r²SCAN gives a Zn atom (bonded to 4 O; 3.74 Å from the defect) at an O vacancy holding two H (charge +2; as one H on metal and a hydroxyl; the missing O was bonded to 3 In and 1 Ga; nearest metals In at 2.2 Å, In at 2.2 Å, In at 2.3 Å, Ga at 2.4 Å and In at 3.1 Å) in amorphous indium gallium zinc oxide with an atomic ratio of In:Ga:Zn = 4:1:1 (remark: such values missed their lab check; a learned potential made the glass) a quadrupole coupling C_Q of ⁶⁷Zn of 21.4 MHz and a field-gradient asymmetry η of 0.79. rev-vdW-DF2 gives CH adsorbed on Si-terminated ZrSi2(021) (axes c < a < b) (remark: this method missed its lab check) a formation energy (against CH4(g) and H2(g)) of 0.69 eV. ωB97M-V//PBE0-D3(BJ) predicts that the gas-phase reaction S(OtBu)2 → S(OH)(OtBu) + Me2C=CH2 (remark: not checked against measurements) has an activation enthalpy at 298 K (one step) of 217.3 kJ/mol, a Gibbs energy of activation at 298 K and 1 bar (one step) of 212 kJ/mol, a Gibbs energy of activation at 500 K and 1 bar (one step) of 208 kJ/mol and a Gibbs energy of activation at 700 K and 1 bar (one step) of 205 kJ/mol. PBE0-D3(BJ)//ωB97X-D3(BJ) gives the gas-phase dissociative electron attachment e⁻ + MnO(OH)2 → MnO(OH) + OH⁻ (remark: not checked against measurements) a thermochemical threshold energy at 0 K of 1.56 eV. r2SCAN+rVV10 gives Au_4 on bare β-Mo2N-type tetragonal W2N(001) (unreacted with the surface) (remark: this method missed its lab check; the slab's magnetism may be an artefact; the surface is metastable, as it has a lower form) an energy of the heaped or upright form less the flat-lying form of 1.96 eV. TASK gives O vacancy with 2 added H atoms near the amorphous HfO2/amorphous In2O3 interface (5.4 Å into the amorphous HfO2 from interface 1) (remark: one site in one model; one charge is only metastable; the same calculation in HSE06 missed its lab check) a transition level above valence band of amorphous In2O3 (+2/+1) of 4.01 eV and a transition level above valence band of amorphous In2O3 (+2/0) of 2.43 eV. r2SCAN+rVV10 predicts that the reaction C2H3O2* → C2H3O* + O* at a full inhibitor layer of acetic acid (bound by AcOH → C2H3O2* + ½ H2; 6.8 per nm²) on bare Co(0001) slab (1.47 nm² cell) (remark: other bonds change too) has a Bader charge of the reacting Co atom at the transition state of 0.22 e, a Bader charge of the reacting C atom at the transition state of 0.89 e and a Bader charge of the reacting O atom at the transition state of -0.98 e. ωB97M-V//PBE0-D3(BJ) gives the gas-phase reaction As(CF3)3 → As(CF3)2 + CF3 a bond dissociation enthalpy at 298 K of 258.0 kJ/mol, a Gibbs energy of reaction at 298 K and 1 bar of 199 kJ/mol, a Gibbs energy of reaction at 500 K and 1 bar of 158 kJ/mol and a Gibbs energy of reaction at 700 K and 1 bar of 117 kJ/mol. r2SCAN+rVV10 + transition-state theory with a kT/h prefactor predicts that an O vacancy near the interface of SiO2 on the (0001) and (000-1) faces of 4H-SiC (5.2 Å into the amorphous SiO2 from interface 1, the Si face, (0001), of 4H-SiC against SiO2, total charge 0, reaction: Si-Si + H2O → Si-OH + H-Si) (remark: one path at one site in one model; not checked against measurements) has a log10 of the zero-point-corrected forward rate per second (at 125 °C) of -1.3, a log10 of the zero-point-corrected forward rate per second (at 400 °C) of 4.7, a log10 of the zero-point-corrected reverse rate per second (at 125 °C) of -26.8 and a log10 of the zero-point-corrected reverse rate per second (at 400 °C) of -10.3. RPBE + defect scattering theory gives oxygen at an interstitial site in Al3Zr (zirconium trialuminide) [I4/mmm] (D023 structure) (remark: not checked against measurements) a residual resistivity in the dilute limit (averaged over directions) of 37.6 μΩ cm per at.%. HISS gives a substitutional antimony dopant complexed with a substitutional gold dopant in Si (silicon) (net spin 2 μB at charge 0 and 1 μB at charge -1) (remark: the spin is unsure; such values missed their lab check) a relaxation energy (charge 0, from the geometry of charge -1) of 0.18 eV, a Huang Rhys factor (charge 0, from the geometry of charge -1) of 12, an effective phonon energy (charge 0, along the 0/-1 configuration coordinate) of 15 meV, a relaxation energy (charge -1, from the geometry of charge 0) of 0.16 eV, a Huang Rhys factor (charge -1, from the geometry of charge 0) of 12 and an effective phonon energy (charge -1, along the 0/-1 configuration coordinate) of 14 meV. r2SCAN ΔSCF on r2SCAN+rVV10 geometries predicts that a surface Al atom (bonded to 6 Ni and 4 Al, and to Cl of the adsorbate; level with the adsorbate-free surface's top heavy atom; one of 2 alike) beside reacted SOCl2 (split into OS (on Al and Ni) and 2 × Cl (on Al and Ni)) on clean NiAl(110) (coverage 1.08 per nm²) (remark: its lab check passed, but had no case like this; its calibration, in a metal, may not carry over; other products may be lower) has a core-level Al 2p3/2 binding energy (from the Fermi level, calibrated to one measured line) of 72.58 eV. transition-state theory on HSE06-D3(BJ)//r2SCAN+rVV10 predicts that tetrakis(dimethylamido)zirconium adsorbed on a full inhibitor layer of (dimethylamino)trimethylsilane (bound by SiMe3(NMe2) + H* → SiC3H9* + C2H7N; 3.0 per nm²), less one molecule per cell, on hydroxylated monoclinic ZrO2(-111), with 4.5 bridging OH per nm² (1.33 nm² cell) (remark: not checked against measurements; with estimated vibrations) has a Arrhenius activation energy of molecular desorption (250 °C) of 1.25 eV, a log10 of the rate constant of molecular desorption in s⁻¹ (150 °C) of 8.3, a log10 of the rate constant of molecular desorption in s⁻¹ (250 °C) of 11.1 and a log10 of the rate constant of molecular desorption in s⁻¹ (350 °C) of 13.1. optB88-vdW on rev-vdW-DF2 geometries predicts that an ordered monolayer of the sulfonic acid C10H5F17O3S (R-SO3H → RSO3* + H*, R = 1H,1H,2H,2H-perfluorodecyl, H* on a surface anion) on clean α-Al2O3(0001) surface (2.04 molecules per nm², 2 per cell) (remark: not checked against measurements; a surface atom has sunk, which raises the work function, and another form may be as low) has a reaction energy per molecule (from the uncoated surface and the gas, negative if favourable) of -4.19 eV. optB88-vdW//rev-vdW-DF2 predicts that CH3O adsorbed on Al/Rh-terminated RhAl(110) (1.01 nm² cell) (remark: not checked against measurements; the surface itself rearranges) has a mean formation energy per adsorbate (7.9 per nm², against CH4(g), H2O(g) and H2(g)) of 0.18 eV, a mean formation energy per adsorbate (8.9 per nm², against CH4(g), H2O(g) and H2(g)) of 0.22 eV and a mean formation energy per adsorbate (9.9 per nm², against CH4(g), H2O(g) and H2(g)) of 0.37 eV. CCSD(T)//ωB97X-D3(BJ) gives gaseous HfH3 (name: hafnium trihydride) (remark: not checked against measurements; a ground state's spin is unsure; spin-contaminated) an adiabatic electron affinity of 0.63 eV and an anion vertical detachment energy of 0.59 eV.